{"compound": "electron-attachment-induced dissociation of gaseous TeF into F⁻ and a neutral tellurium atom", "method": "B2GP-PLYP-D3(BJ)//ωB97X-D3(BJ)", "remark": "not checked against measurements", "thermodynamic energy threshold E_thr at 0 K [eV]": 0.08}
{"compound": "Si–N scission reaction between F⁻ and a water-solvated silicon nitride cluster (Si(NHSiH₃)F₂-NHSiH₃)", "system": "3 additional explicit water molecules, 1 M etchant, associative mechanism", "method": "ωB97M-V/SMD//B3LYP-D4", "remark": "this method missed its lab check; the change with temperature is unreliable; ωB97M-V's Si-N barriers are far below those from measured etch rates", "Gibbs energy of activation at 80 °C taken as the largest increase from the reactants or any preceding minimum on or off the reaction path [kJ mol⁻¹]": 64.0, "log10 of the per-bond transition state theory rate in s⁻¹ at 80 °C in 1 M etchant": 3.4}
{"compound": "bare Co(0001) surface", "system": "reaction SiMe2(NMe2)2 → SiMe2(NMe2)* + NMe2* (SiMe2(NMe2)2 = bis(dimethylamino)dimethylsilane), cell footprint 0.84 nm²", "method": "optB88-vdW//r²SCAN+rVV10", "remark": "r2SCAN+rVV10 missed its lab check on barriers; crowded by its periodic images", "surface reaction barrier starting from the adsorbed state [eV]": 0.96, "transition-state level, with the zero of energy at the separated reactants [eV]": -0.28}
{"compound": "low-density a-InGaZnO₄ model with ρ = 5.53 g·cm⁻³", "system": "O atom (bonded to 2 In and 1 Ga; 3.37 Å from the defect) at interstitial H (charge +1; as a hydroxyl; nearest metals In at 2.5 Å, Zn at 2.6 Å, In at 2.6 Å, Zn at 2.7 Å and Ga at 2.9 Å)", "method": "r²SCAN", "remark": "not checked against measurements; a learned potential made the glass; includes a lasting rearrangement of the glass; without the cell's charged background, about 0.2 eV higher per unit of positive charge; with the core hole its sign may differ", "O 1s binding energy shift without final-state effects, relative to the O average in the defect-free film [eV]": -0.25, "initial-state chemical shift of the O 1s XPS binding energy from the same atom's defect-free value [eV]": -0.17}
{"compound": "α-quartz SiO2", "space_group": "P3221", "system": "interstitial H", "method": "r²SCAN with HSE06 band edges", "q_max (stable charge states) [e]": 1, "lowest stable charge state q [e]": -1}
{"compound": "O(ads) on bare NiAl(110), atomic adsorption", "system": "θ = 1.08 nm⁻²", "method": "RPBE", "length of the shortest adsorbate-to-surface O-Al bond [Å]": 1.83}
{"compound": "Pca2_1 Hf₀.₅Zr₀.₅O₂ (001) slab in vacuum (6 cation layers)", "system": "[001] polar axis, layer-by-layer Hf/Zr ordering, O → 2 F exchange on both faces (1 per face per 26 Å²), faces assigned by as-cut polarity", "method": "r²SCAN on r²SCAN+rVV10 geometries", "remark": "not checked against measurements; the film left that phase as it relaxed, and what it became depends on the search", "surface excess energy per unit area, averaged over the top and bottom surfaces and referenced to the crystal and free HF and H₂O at 0 K [J m⁻²]": -0.043, "relative energy ΔE with the bulk m-phase (P21/c) and isolated HF and H₂O at 0 K as reference states [meV per cation]": 43.6, "vacuum level difference between the polar faces (positive minus negative) [eV]": -0.16}
{"compound": "Hf(HCl)NCl₃ adsorbed on the Hf/N-terminated HfN(100) surface", "method": "rev-vdW-DF2", "remark": "this method missed its lab check; the program warned about an electronic state", "E_f (vs. Hf(s), HCl(g), NH₃(g), H₂(g)) [eV]": -8.76}
{"compound": "gas-phase reaction InBr3(OH2) → InBr3 + H2O", "method": "a collision-limit estimate on PBE0-D3(BJ)", "remark": "not checked against measurements", "upper-limit estimate of log10(k∞ / s⁻¹) at T = 200 °C": 8.9, "upper-limit estimate of log10(k∞ / s⁻¹) at T = 300 °C": 10.2, "upper-limit estimate of log10(k∞ / s⁻¹) at T = 400 °C": 11.1}
{"compound": "layer of adsorbed NO on Si-terminated TiSi(210) (lattice parameters b < c < a)", "system": "0.97 nm² of surface per periodic cell", "method": "rev-vdW-DF2", "work function for an areal density of 1.0 adsorbates per nm² [eV]": 4.99, "mean atoms-in-molecules (Bader) net charge per adsorbate at 1.0 per square nanometre [e]": -1.70, "work function for an areal density of 2.1 adsorbates per nm² [eV]": 5.32, "mean atoms-in-molecules (Bader) net charge per adsorbate at 2.1 per square nanometre [e]": -1.68, "work function for an areal density of 4.1 adsorbates per nm² [eV]": 5.97, "mean atoms-in-molecules (Bader) net charge per adsorbate at 4.1 per square nanometre [e]": -1.66}
{"compound": "polar orthorhombic (Pca21) ZrO2 with Y on 12.5% of the cation sites and compensating vacancies on 3.12% of the O sites, with the dopants filling adjacent cation planes in turn, normal to the polar phase's b axis", "system": "stress-free, Zr28Y4O62 cell, uniform polarization reversal through the tetragonal structure", "method": "HSE06 on r²SCAN+rVV10 geometries", "remark": "the polar phase is strongly distorted; includes an atom's hop to another site", "computed E_gap (at the transition state) [eV]": 5.44}
{"compound": "Ru(acac)2(CO)2 adsorbed on Ru/Si-terminated CsCl-type RuSi(110)", "system": "acac: acetylacetonate", "method": "rev-vdW-DF2", "remark": "this method missed its lab check", "E_ads (negative if bound) [eV]": -0.99, "E_f (vs. Ru(s), CH₄(g), H₂O(g), H₂(g)) [eV]": 13.42}
{"compound": "elementary step O₂* → 2 O* on TiN(100) with mixed N/Ti termination", "method": "RPBE//rev-vdW-DF2", "remark": "not checked against measurements", "reaction energy with each species adsorbed separately [eV]": -3.46}
{"compound": "the reaction N2H4* + F* → NH2NH* + HF* on Mo(321)", "method": "r²SCAN+rVV10//rev-vdW-DF2", "remark": "the same calculation in rev-vdW-DF2 missed its lab check", "ETS − EIS, with the reactants adsorbed separately as the initial state [eV]": 1.44}
{"compound": "initially bare Si(100), with buckled dimers (p(2×2)), after adsorbing 10.2 H per nm²", "system": "removal of one surface atom as SiH4(g), 1.18 nm² cell", "method": "rev-vdW-DF2//r²SCAN+rVV10", "remark": "not checked against measurements; a rebuilt layer, which a real surface needn't reach; an upper bound", "minimum removal energy over the sites sampled, any ligands coming from the surface [eV]": 3.54}
{"compound": "theta-Al₂O₃", "system": "Geᵢ migration, path: the lowest for long-range travel along one line, charge 0", "method": "r²SCAN", "remark": "not checked against measurements", "migration energy ΔEm [eV]": 0.40, "activation volume for migration (positive when the barrier increases with pressure) [Å^3]": -1.4, "dE_m/dε for in-plane biaxial strain, (001) plane (ε > 0 in tension) [meV/%]": -27, "strain derivative of the migration barrier for uniaxial stress along [100] (tensile strain positive) [meV/%]": -42}
{"compound": "amorphous GaZnO_x (Ga/Zn = 1/1)", "system": "O atom (bonded to 1 Ga and 2 Zn; 3.94 Å from the defect) at interstitial H (charge +1; as a hydroxyl; nearest metals Zn at 2.4 Å, Zn at 2.4 Å, Zn at 2.5 Å, Ga at 2.6 Å and Ga at 2.7 Å)", "method": "r²SCAN", "remark": "not checked against measurements; a learned potential made the glass; includes a lasting rearrangement of the glass; without the cell's charged background, about 0.2 eV higher per unit of positive charge; with the core hole its sign may differ", "O 1s binding energy shift without final-state effects, relative to the O average in the defect-free film [eV]": -0.35, "initial-state chemical shift of the O 1s XPS binding energy from the same atom's defect-free value [eV]": -0.06}
{"compound": "clean Al(111) surface after uptake of 10.9 I atoms/nm²", "system": "reaction 1/2 I2(g) → I(surface), simulation cell with a 0.83 nm² cross-section parallel to the surface", "method": "RPBE//r²SCAN+rVV10", "remark": "r2SCAN+rVV10 missed its lab check; a rebuilt layer, which a real surface needn't reach", "avg. reaction energy, zero to current coverage [eV]": -0.70, "interval-averaged reaction energy (coverage from 7.3/nm² to the current coverage) [eV]": -0.18}
{"compound": "a-Ta₂O₅ with a surface OH coverage of 4.7 per nm²", "system": "tetrakis(dimethylamido)hafnium adsorbed on a full inhibitor layer of (dimethylamino)trimethylsilane (bound by SiMe3(NMe2) + H* → SiC3H9* + C2H7N; 3.9 per nm²), supercell area 1.27 nm², p_gas = 10 Pa", "method": "transition-state theory on r²SCAN+rVV10", "remark": "not checked against measurements; one patch of a glass that a learned potential made; the slab has a lower form; with estimated vibrations", "log10 of the equilibrium fractional coverage by the intact molecule at 250 °C, ignoring reactions": -9.5}
{"compound": "the gas-phase dissociative electron attachment e⁻ + CH3Cl → CH3 + Cl⁻", "method": "ωB97M-V//ωB97X-D3(BJ)", "remark": "not checked against measurements", "thermodynamic energy threshold E_thr at 0 K [eV]": 0.00}
{"compound": "isolated neutral Si–Sr diatomic system", "system": "zero of energy at infinitely separated atoms, lowest electronic state obtained", "method": "scalar-relativistic CCSD(T)", "remark": "not checked against measurements", "E_int at R = 0.6 Å [eV]": 614.3, "E_int at R = 0.7 Å [eV]": 374.0, "E_int at R = 0.8 Å [eV]": 245.0, "E_int at R = 0.9 Å [eV]": 167.8, "E_int at R = 1 Å [eV]": 115.9, "E_int at R = 1.1 Å [eV]": 78.47}
{"compound": "O_N substitution in the TiN(001)/amorphous HfO₂/TiN(001) sandwich containing 5.2 extra O per nm²", "system": "site in the electrode's interface layer (interface 1), CN(Hf) = 1, CN(Ti) = 5, 8.6×10¹³ cm⁻²", "method": "HSE", "remark": "one site in one model; only its sign was checked against measurements", "shift in electron barrier height (positive if the EWF increases) [eV]": -0.09}
{"compound": "wurtzite AlN with Zn on 16.7% of the cation sites and Zr on 16.7% of the cation sites", "system": "(0001) film at -1% biaxial strain, one quasi-random Al32Zn8Zr8N48 cell, single domain", "method": "r²SCAN", "remark": "not checked against measurements", "stiffness tensor element c11 [GPa]": 322, "stiffness tensor element c12 [GPa]": 149, "stiffness tensor element c13 [GPa]": 123, "stiffness tensor element c33 [GPa]": 289, "stiffness tensor element c44 [GPa]": 88}
{"compound": "Sr/Hf co-substituted wurtzite AlN with cation-site fractions of 4.17% Sr and 4.17% Hf", "system": "unstressed single-domain crystal, disorder represented by a single Al₄₄Sr₂Hf₂N₄₈ quasirandom cell", "method": "r²SCAN+rVV10", "remark": "this method missed its lab check", "d33 piezoelectric coefficient [pm/V]": 7.1, "d31 piezoelectric coefficient [pm/V]": -2.8, "d15 piezoelectric coefficient [pm/V]": -3.3, "d33,f of a substrate-clamped film along the c axis [pm/V]": 5.16}